DFT results

rev-vdW-DF2 run on dissociation of adsorbed AlH2F into adsorbed AlH2 and F on W(110) finished: Al-F separation at the saddle point for the dissociating bond = 3.17 Å, ν‡ (magnitude of the imaginary frequency, fixed slab) = 75 cm-1, net Bader charge of the adsorbate at the transition state = -0.40 e, zero-point energy correction to the forward activation energy = -0.03 eV
rev-vdW-DF2 run on dissociation of adsorbed Al(C2H5)2F into adsorbed Al(C2H5)2 and F on the Al/Co-terminated CoAl(110) surface (remark: further bonds break past the saddle) finished: Al-F separation at the saddle point for the dissociating bond = 2.81 Å, ν‡ (magnitude of the imaginary frequency, fixed slab) = 76 cm-1, net Bader charge of the adsorbate at the transition state = -0.19 e, zero-point energy correction to the forward activation energy = -0.04 eV
rev-vdW-DF2 run on AlH3F_ads → AlH3_ads + F_ads on aluminum-terminated RuAl(100) finished: Al-F separation at the saddle point for the dissociating bond = 3.31 Å, ν‡ (magnitude of the imaginary frequency, fixed slab) = 89 cm-1, net Bader charge of the adsorbate at the transition state = -1.31 e, zero-point energy correction to the forward activation energy = -0.05 eV
rev-vdW-DF2 run on AlF_ads → Al_ads + F_ads on the (110) surface of molybdenum finished: Al-F separation at the saddle point for the dissociating bond = 2.32 Å, ν‡ (magnitude of the imaginary frequency, fixed slab) = 185 cm-1, net Bader charge of the adsorbate at the transition state = -0.23 e, zero-point energy correction to the forward activation energy = -0.03 eV
rev-vdW-DF2 run on dissociation of adsorbed AlCl2F into adsorbed AlCl2 and F on the Al/Ir-terminated IrAl(110) surface (remark: the saddle is mainly another motion than the bond's breaking) finished: Al-F separation at the saddle point for the dissociating bond = 3.95 Å, ν‡ (magnitude of the imaginary frequency, fixed slab) = 20 cm-1, net Bader charge of the adsorbate at the transition state = -0.30 e, zero-point energy correction to the forward activation energy = -0.02 eV